Computed values

ωB97M-V without VV10//ωB97X-D3(BJ) run on gaseous NbF5(PH3), name: pentafluoro(phosphine)niobium (remark: not checked against measurements) finished: mean static electronic polarizability = 10.4 Å³
ωB97M-V/SMD//B3LYP-D4 run on the aqueous cleavage of the Ta-O bond of TaO(OH)2-OTaO(OH)2 (a cluster model of Ta2O5) by acid hydrolysis with H3O⁺, 2 further explicit waters, etchant at 1 mol/L, hydrolysis (remark: this method missed its lab check; the metal has fewer neighbors than in many solids, so may react far more easily than its film; the metal may hold too few waters; ωB97M-V's barriers on metals are below measured ones; forms with a further bridge, which can be much lower, were left out) finished: gas-phase electronic part of the Gibbs energy barrier at 25 °C = 92.6 kJ/mol, continuum solvation part of the Gibbs energy barrier at 25 °C = -26.1 kJ/mol, zero-point part of the Gibbs energy barrier at 25 °C = -0.6 kJ/mol, thermal enthalpy part of the Gibbs energy barrier at 25 °C = -3.4 kJ/mol, entropic (-TΔS) part of the Gibbs energy barrier at 25 °C = 6.0 kJ/mol
rev-vdW-DF2 run on pristine β-Si3N4(0001), band of the N-C stretch of CH2 bonded to C and N (mixed with the rock of CH3 bonded to C; the 3rd highest in wavenumber of 3 such; one mode per cell) at the reacting site after the step Hf(NEtMe)4 → Hf(NEtMe)3* + NEtMe*, 1.5 nm² surface cell (remark: not checked against measurements; the product may have lower forms) finished: infrared intensity (per cell, field normal to the surface) = 2.8 km/mol
PBE0-D3(BJ)/SMD//B3LYP-D4 with no outer waters run on the aqueous conversion of [WOCl2(OH)(H2O)2] (distorted octahedral, doublet) to [WOCl2(OH)(H2O)] (square pyramidal, doublet), balanced by liquid water (remark: not checked against measurements) finished: standard Gibbs energy change at 25 °C = 13.3 kJ/mol
r2SCAN+rVV10 run on bare Mo(110) facet, reaction OH* → O* + H* (ligand's decomposition on a metal; following H2O → OH* + H), 1.12 nm² supercell finished: activation barrier = 0.70 eV, reverse barrier = 1.81 eV
DFT-r2SCAN run on diffusion of the O vacancy in bulk corundum Al2O3, net charge +2 e (remark: not checked against measurements; no finite-size charge correction) finished: migration barrier = 1.88 eV
PBEsol on HSE06 geometries run on Al2O3 on the In-terminated InP(001) surface, model's 3 In atoms bonded to three O and two P in the InP in a stack (remark: atoms' shifts narrowly missed their lab check; one small model of the interface) finished: mean initial-state In 3d binding-energy shift (relative to the mean line inside the InP) = -0.31 eV, lowest initial-state In 3d binding-energy shift (relative to the mean line inside the InP) = -0.59 eV, highest initial-state In 3d binding-energy shift (relative to the mean line inside the InP) = -0.13 eV
DFT-r2SCAN run on a Si dangling bond (backed by two Ge and one O) with added Br near the interface of HfO2/SiO2 on Si0.75Ge0.25(001) strained to Si, 0.4 Å into the Si0.75Ge0.25 from interface 4, the lower (001) face of Si0.75Ge0.25 against SiO2 (remark: one site in one model; the site was built around H, so may be tight; a lower structure may be missing; not checked against measurements) finished: binding energy (positive if bound) relative to a free Br atom (charge 0 before and after) = 3.86 eV, binding energy (positive if bound) relative to a free Br atom (Fermi level at the VBM of Si0.75Ge0.25) = 3.86 eV, binding energy (positive if bound) relative to a free Br atom (Fermi level at mid-gap of Si0.75Ge0.25) = 3.86 eV, binding energy (positive if bound) relative to a free Br atom (Fermi level at the CBM of Si0.75Ge0.25) = 3.77 eV
HSE06 on r2SCAN geometries run on non-crystalline In-Ga oxide of metal composition In:Ga = 1:1, Ga atom (bonded to 5 O; 3.76 Å from the defect) at interstitial H (charge -1; as H on metal; nearest metals Ga at 1.6 Å, In at 1.8 Å, Ga at 3.3 Å, In at 3.3 Å and In at 3.5 Å) (remark: such values missed their lab check; a learned potential made the glass; usually not the lowest form at this charge; includes a lasting rearrangement of the glass) finished: quadrupole coupling C_Q of ⁷¹Ga = -21.0 MHz
rev-vdW-DF2 run on Ru(0001) surface with adsorbed Ru(CH3C(CH)C(CH2)CH3) finished: shortest bond from adsorbate Ru to surface Ru = 2.31 Å, shortest bond from adsorbate C to surface Ru = 2.05 Å, shortest bond from adsorbate H to surface Ru = 1.91 Å, C-H bond length within the adsorbate = 1.18 Å, longest C-C bond length within the adsorbate = 1.52 Å, longest Ru-C bond length within the adsorbate = 2.23 Å
rev-vdW-DF2 run on dissociation of adsorbed CH3C(CH2)NH2 into CH3C(CH)NH2* and H* on Si-terminated CoSi2(111) (remark: not checked against measurements) finished: reaction energy (each species adsorbed separately) = -0.09 eV
HSE06 on r2SCAN geometries run on amorphous InGaZnO4, Ga atom (neighbours O at 1.79, 1.87 and 1.87 Å; nearest metal Zn at 2.76 Å; 1.72 Å from the defect) with the most spin in its sphere at an O vacancy (charge +1; the missing O was bonded to 2 Ga and 1 Zn; nearest metals Ga at 1.7 Å, Zn at 1.9 Å, In at 2.8 Å, Ga at 2.8 Å and In at 3.4 Å) (remark: a learned potential made the glass; this form is never the stable one in HSE06) finished: net s spin on the atom (in its PAW sphere) = 0.081 electrons, net p spin on the atom (in its PAW sphere) = 0.116 electrons, net d spin on the atom (in its PAW sphere) = 0.013 electrons